Simulation summary

[rev-vdW-DF2] bilayer of GaSe-type GaInTe2 (Te-Ga-In-Te from the bottom) on GaSe-type GaInTe2 (Te-In-Ga-Te from the bottom) in AbbA CbbC stacking, stacking notation starts at the bottom, capitals mark anions (remark: not checked against measurements): valence band maximum relative to the vacuum above = -5.154 eV, conduction band minimum relative to the vacuum above = -4.461 eV
[rev-vdW-DF2 with spin-orbit coupling] α-In2Se3-like In2S3 homobilayer in AbBcA BaCcB registry (bottom layer tetrahedral side down, top layer tetrahedral side up), compressive normal stress of 2 GPa across the layers, letters run bottom to top, capital letters denote anions (remark: not checked against measurements; a layer's own planes slip at some shifts, so it may keep its form only by symmetry): valence band maximum relative to the vacuum above (at 0.41 of the way from Γ to K) = -5.427 eV, share of the valence band maximum on layer 1 from the bottom = 50 %, share of the valence band maximum on layer 2 from the bottom = 50 %, conduction band minimum relative to the vacuum above (at Γ) = -4.720 eV, share of the conduction band minimum on layer 1 from the bottom = 50 %, share of the conduction band minimum on layer 2 from the bottom = 50 %